O vacancy with 2 N in place of 2 O beside it near the interface of amorphous SiO2 on amorphous InGaZnO4, 3.3 Å into the amorphous InGaZnO4 from interface 1 / HSE06 (remark: one site in one model; a metastable level; the glass itself may hold the carrier; includes a wider rearrangement of the stack; this method missed its lab check) / transition level above valence band of amorphous InGaZnO4 (+2/+1) 2.20 eV